HSE06-D3//r2SCAN+rVV10 predicts that AlMe3 adsorbed on GaN(0001), with three Cl for every four top Ga atoms (coverage 0.95 per nm², reacted: split into AlC2H6Cl (with Cl from the surface, unbound) and CH3 (on Ga), 1 Al-C bond opened) (remark: not checked against measurements; the slab has an unscreened polarization field; counts from the monomer, though the vapour can be largely dimers; other products may be lower) has an adsorption energy with surface reaction, referenced to the gas-phase molecule (exothermic negative) of -1.17 eV.
ωB97M-V//r2SCAN+rVV10 predicts that Ta(NtBu)(NEt2)3 adsorbed on β-Si3N4(0001) with 6.0 OH and 6.0 NH per nm² (coverage 0.67 per nm², reacted: TaC16H40N4 (with H from the surface, unbound)) (remark: not checked against measurements; the surface is metastable, as it has a lower form; other products may be lower) has an adsorption energy with surface reaction, referenced to the gas-phase molecule (exothermic negative) of -1.46 eV.
RPBE-D3//r2SCAN+rVV10 gives adsorption structure of AlCl₃ on bare, non-hydroxylated β-Ga₂O₃(010) (coverage 0.73 per nm², reacted: split into AlCl2 (on Ga and O) and Cl (on Ga), 1 Al-Cl bond opened) (remark: not checked against measurements; counts from the monomer, though the vapour can be largely dimers; the surface is metastable, as it has a lower form; other products may be lower) an adsorption energy with surface reaction, referenced to the gas-phase molecule (exothermic negative) of -3.96 eV.
RPBE-D3//r2SCAN+rVV10 predicts that Zr(NMe2)4 adsorbed on Si(100)-(2×1), with one OH and one H on each dimer, and every OH on the same side of the row (coverage 0.85 per nm², reacted: ZrC8H25N4 (with H from the surface, on O)) (remark: not checked against measurements; other products may be lower) has an adsorption energy with surface reaction, referenced to the gas-phase molecule (exothermic negative) of -2.58 eV.
HSE06-D3//r2SCAN+rVV10 predicts that SOCl₂ on hydroxylated monoclinic ZrO₂(1̄11) with 4.5 bridging OH per nm² (coverage 0.75 per nm², reacted: split into SO (on O and Zr), HCl (with H from the surface, on Zr) and Cl (on Zr), 2 S-Cl bonds opened) (remark: not checked against measurements; other products may be lower) has an adsorption energy with surface reaction, referenced to the gas-phase molecule (exothermic negative) of -3.39 eV.
RPBE-D3//r2SCAN+rVV10 gives Sn(NMe2)4 adsorbed on amorphous SiO2 with 4.1 OH per nm² (coverage 0.69 per nm², reacted: SnC8H25N4 (with H from the surface, on O)) (remark: the same calculation in r2SCAN+rVV10 missed its lab check; one small patch, and a learned potential made the glass; the surface is metastable, as it has a lower form; other products may be lower) an adsorption energy with surface reaction, referenced to the gas-phase molecule (exothermic negative) of -1.98 eV.
r2SCAN+rVV10 predicts that HCl adsorbed on aminated monoclinic HfO2(001), with 3.8 bridging NH2 and 3.8 bridging OH per nm² (coverage 0.95 per nm², reacted: split into Cl (on Hf) and H (on O), 1 Cl-H bond opened) (remark: not checked against measurements; the surface is metastable, as it has a lower form; other products may be lower) has an adsorption energy with surface reaction, referenced to the gas-phase molecule (exothermic negative) of -1.46 eV.
r2SCAN+rVV10 gives Ru(0001) with adsorbed ClF₃ and no other surface species or termination layer (coverage 0.99 per nm², reacted: split into Cl (on Ru) and 3 × F (on Ru), 3 Cl-F bonds opened) (remark: this method missed its lab check) an adsorption energy with surface reaction, referenced to the gas-phase molecule (exothermic negative) of -10.51 eV.
rev-vdW-DF2 gives O2 adsorbed on TiN(111), with a full layer of O in the places of the next N (coverage 1.08 per nm², reacted: split into 2 × O (on Ti), 1 O-O bond opened) (remark: not checked against measurements; an idealized termination; other products may be lower) an adsorption energy with surface reaction, referenced to the gas-phase molecule (exothermic negative) of -4.09 eV.
r2SCAN+rVV10 predicts that H2S adsorbed on bare MgO(100) (coverage 0.71 per nm², reacted: split into SH (on Mg) and H (on O), 1 S-H bond opened) (remark: not checked against measurements; other products may be lower) has an adsorption energy with surface reaction, referenced to the gas-phase molecule (exothermic negative) of -0.65 eV.
ωB97M-V//r2SCAN+rVV10 gives HCl on clean α-Al₂O₃(0001) (coverage 0.73 per nm², reacted: split into Cl (on Al) and H (on O), 1 Cl-H bond opened) (remark: not checked against measurements) an adsorption energy with surface reaction, referenced to the gas-phase molecule (exothermic negative) of -2.20 eV.
r2SCAN+rVV10 predicts that H2S adsorbed on bare W(110) (coverage 0.88 per nm², reacted: split into S (on W) and 2 × H (on W), 2 S-H bonds opened) (remark: this method missed its lab check; other products may be lower) has an adsorption energy with surface reaction, referenced to the gas-phase molecule (exothermic negative) of -5.12 eV.